formula & symmetry & system & theory & remark & lowest plasmon energy for the electric field along the most conductive direction or averaged over directions [eV] \\
\hline
Mg4Ni4GeSb3 & P-43m & - & r2SCAN+rVV10, for the best-conducting or the mean polarisation & - & 2.34 \\
Cs$_{2}$Cu$_{5}$NaSe$_{6}$ & P$\bar{4}$m2 & - & r2SCAN, for the best-conducting or the mean polarisation & - & 2.03 \\
CaN$_{5}$Ti$_{4}$ & R$\bar{3}$m & - & r2SCAN, for the best-conducting or the mean polarisation & above a zero of ε1 at 2.00 eV that is too damped to count & 12.37 \\
NScZr & P$\bar{6}$m2 & - & r2SCAN+rVV10, for the best-conducting or the mean polarisation & above a zero of ε1 at 0.35 eV that is too damped to count & 14.04 \\
Zr5C3As2 & R-3m & - & r2SCAN, for the best-conducting or the mean polarisation & above a zero of ε1 at 1.19 eV that is too damped to count & 19.49 \\
AlCaN$_{8}$Zr$_{6}$ & R3m & - & r2SCAN, for the best-conducting or the mean polarisation & - & 2.58 \\
La2PbSe & P4/mmm & wavelength: 633, thickness: 10 & r2SCAN, for the best-conducting or the mean polarisation & above a zero of ε1 at 0.41 eV that is too damped to count & 11.32 \\
N$_{10}$Sc$_{7}$TaTi$_{2}$ & P2/m & - & r2SCAN, for the best-conducting or the mean polarisation & - & 1.95 \\
TaCrGe & P-62m & wavelength: 633, thickness: 10 & PBEsol, for the best-conducting or the mean polarisation & above a zero of ε1 at 0.27 eV that is too damped to count & 20.70 \\
NbOs$_{4}$RhSc$_{4}$ & P4/m & - & r2SCAN, for the best-conducting or the mean polarisation & above a zero of ε1 at 1.40 eV that is too damped to count & 13.10 \\
NdO$_{4}$Sr$_{3}$ & P2/c & - & r2SCAN+rVV10, for the best-conducting or the mean polarisation & - & 2.11 \\
Ge$_{2}$Se$_{2}$Te & P4/nmm & - & r2SCAN, for the best-conducting or the mean polarisation & above a zero of ε1 at 0.99 eV that is too damped to count & 6.86 \\
MgS$_{4}$Sn$_{2}$ & Fd$\bar{3}$m & - & r2SCAN+rVV10, for the best-conducting or the mean polarisation & - & 1.21 \\
Y9Sn4Se10 & C2/m & - & r2SCAN, for the best-conducting or the mean polarisation & above a zero of ε1 at 1.20 eV that is too damped to count & 16.14 \\
AlGaPt & F$\bar{4}$3m & - & r2SCAN, for the best-conducting or the mean polarisation & above a zero of ε1 at 2.95 eV that is too damped to count & 16.60 \\
Hf$_{2}$In$_{8}$O$_{15}$ & C2/c & wavelength: 633, thickness: 10 & r2SCAN, for the best-conducting or the mean polarisation & - & 1.47 \\
RhPdAl2 & Fm-3m & wavelength: 633, thickness: 10 & PBEsol, for the best-conducting or the mean polarisation & above a zero of ε1 at 2.28 eV that is too damped to count & 18.92 \\
Rb6K6WO6 & R-3 & - & r2SCAN, for the best-conducting or the mean polarisation & - & 2.05 \\
Ba$_{2}$C$_{6}$F$_{5}$Sr & P6$_{3}$/mmc & - & r2SCAN, for the best-conducting or the mean polarisation & - & 2.22 \\
La$_{2}$Nb$_{3}$O$_{9}$ & Imma & wavelength: 633, thickness: 10 & PBEsol, for the best-conducting or the mean polarisation & - & 2.27 \\
zirconium tritelluride (ZrTe$_{3}$) & Cmcm & - & r2SCAN+D4, for the best-conducting or the mean polarisation & above a zero of ε1 at 1.36 eV that is too damped to count & 17.15 \\
MnPtGe & Pnma & wavelength: 633, thickness: 10 & r2SCAN, for the best-conducting or the mean polarisation & above a zero of ε1 at 2.28 eV that is too damped to count & 16.43 \\
CaLaY2Te4 & P4/mmm & - & r2SCAN+rVV10, for the best-conducting or the mean polarisation & above a zero of ε1 at 1.88 eV that is too damped to count & 15.25 \\
In$_{3}$La$_{4}$ & R$\bar{3}$ & wavelength: 350, thickness: 10 & PBEsol, for the best-conducting or the mean polarisation & - & 11.41 \\
Al$_{11}$Cu$_{5}$Li$_{16}$ & I$\bar{4}$3m & - & r2SCAN, for the best-conducting or the mean polarisation & - & 2.18 \\
BaBiF & P4/nmm & - & r2SCAN+rVV10, for the best-conducting or the mean polarisation & - & 3.79 \\
Bi$_{2}$F$_{10}$Sr$_{7}$ & I4/mmm & - & r2SCAN, for the best-conducting or the mean polarisation & - & 2.28 \\
Cs$_{2}$ORb$_{4}$ & I4/mmm & - & r2SCAN, for the best-conducting or the mean polarisation & - & 2.48 \\
CaLaNd2Te4 & P4/mmm & - & r2SCAN, for the best-conducting or the mean polarisation & above a zero of ε1 at 1.93 eV that is too damped to count & 14.91 \\
CaHf$_{2}$N$_{3}$ & C2/m & - & r2SCAN, for the best-conducting or the mean polarisation & - & 2.07 \\
Cs8Rb9O4 & P-3 & wavelength: 633, thickness: 10 & r2SCAN, for the best-conducting or the mean polarisation & - & 2.38 \\
FMg$_{3}$N$_{3}$Ta & Pm$\bar{3}$m & - & r2SCAN, for the best-conducting or the mean polarisation & - & 2.22 \\